| Compound | Symmetry | System | Method | Remark | Result |
|---|---|---|---|---|---|
| cubic Cu (copper) | Fm-3m | brittle cleavage along a (111) sheet of Al solutes occupying Cu lattice sites, 6.03 Al atoms/nm² (1 per 3 primitive surface cells), charge-neutral supercell, cleaved between atomic layers 2.06 Å apart | PBEsol on rescaled r2SCAN geometries | the same calculation in r2SCAN missed its lab check | change in relaxed cleavage energy per aluminum atom (energy of segregation from the crystal to the cleaved surface, negative means embrittlement) -0.26 eV; relative change in relaxed cleavage energy compared with the pristine crystal -7.8 % |
| hexagonal GaN (gallium nitride) | P6_3mc | brittle cleavage along a (10-10) sheet of Al solutes occupying Ga lattice sites, wurtzite phase, Al areal density 1.51 nm⁻², i.e. 1 per 4 in-plane primitive cells, no net charge, cleavage between atomic layers separated by 1.84 Å, mixed Ga/N termination on each side | HSE06 on r2SCAN geometries | not checked against measurements | change in relaxed cleavage energy per aluminum atom (energy of segregation from the crystal to the cleaved surface, negative means embrittlement) -0.09 eV; relative change in relaxed cleavage energy compared with the pristine crystal -0.6 %; relaxed work of separation W_sep (both surfaces combined) 3.56 J m⁻² |